{"compound": "monoclinic Al3Au2HfPtTiZr", "space_group": "#6", "method": "PBEsol", "cell volume per atom [Å3/atom]": 17.3}
{"compound": "orthorhombic ordered Rb0.6Li0.4I", "space_group": "#71", "method": "PBEsol", "S-wave velocity of the polycrystalline material [km s⁻¹]": 1.350, "Debye temperature from elastic constants [K]": 134.6}
{"compound": "tetragonal AlMn3V2", "space_group": "#123", "system": "Re-on-Mn substitution (Re_Mn) (next to 6 Mn and 8 V), substitution level 1/12", "method": "PBEsol", "substitution energy [eV]": 0.12}
{"compound": "TiPt5P", "space_group": "P4/mmm", "system": "neutral Ti vacancy, 28-atom cell, from the pure elements", "method": "r2SCAN", "defect formation enthalpy ΔHf [eV]": 2.44}